Crystal  Space group  System  Theory  Remark  Principal ¹³⁹La hyperfine value (smallest in size) [MHz]  Principal ¹³⁹La hyperfine value (middle in size) [MHz]  Principal ¹³⁹La hyperfine value (largest in size) [MHz]
hexagonal La2O3  P-3m1  Cr on La's site, charge -2, spin 5/2, about C1 symmetry, nucleus: La with 8 O at 2.35 to 2.92 Å, 5.52 Å from the atom with the most spin  hybrid DFT (HSE06)  hardly checked against measurements for such a metal; this charge is never the stable one; the ground state is unsure; the isotropic part lacks core polarization  1.98  2.02  2.79